antimony oxysulfide (Sb2OS2), two-dimensional crystal, uniaxial strain of +2.4% in the sheet plane, transverse to the shortest primitive vector
functional: r2SCAN meta-GGA
strain energy per atom: 1.558 meV atom⁻¹
in-plane uniaxial stress (+ tensile, − compressive): 0.541 N/m

AsTaO4 (Cmmm)
functional: RPBE
me*: 0.35 m₀